DFT results

| compound | symmetry | method | remark | average electron effective mass [m₀] |
|---|---|---|---|---|
| tetragonal Tl2CdF4 | I4/mmm, tetragonal | r2SCAN meta-GGA | - | 0.55 |
| triclinic AuAsS2 | P-1, triclinic | OFR2 | - | 0.40 |
| monoclinic ZnB2O4 (zinc metaborate) | C2/c, monoclinic | PBEsol+SOC | - | 0.55 |
| CsAuZrF6 | C2 | r2SCAN meta-GGA | - | 1.00 |
| monoclinic Mg3ZnS2SeTe | Pm, monoclinic | r2SCAN meta-GGA | - | 0.22 |
| rhombohedral SrMgTl2Cl6 | R-3, rhombohedral | GAM | - | 0.70 |
| Ba2La2O2S3 | C2/m | vdW-DF | - | 0.83 |
| cubic Na2OsZnC6N6 | Fm-3m, cubic | DFT (PBEsol) | - | 0.74 |
| monoclinic NaTlFe2S4 | C2, monoclinic | r2SCAN meta-GGA | doubtful: it relaxed to a cell whose proportions differ from the given one's by over 8% | 2.67 |
| monoclinic In3Al2As3P2 | Cm, monoclinic | HSE06 hybrid DFT | - | 0.10 |
| orthorhombic ScGa2AlN4 | Pmm2, orthorhombic | r2SCAN+D3(BJ) | - | 0.30 |
| rhombohedral Ag3AuSe2 | R-3m, rhombohedral | DFT-LDA | doubtful: it relaxed to a cell whose proportions differ from the given one's by over 8% | 0.44 |
| Lu2BiPO8 | C2 | r2SCAN meta-GGA | - | 0.78 |
| O3-NaScO2 | - | DFT-LDA | - | 1.05 |
| rhombohedral Cd3Al2Te6 | R3, rhombohedral | DFT (PBEsol) | - | 0.14 |
| monoclinic K2NaGaI4 | P2/m, monoclinic | r2SCAN meta-GGA | - | 0.54 |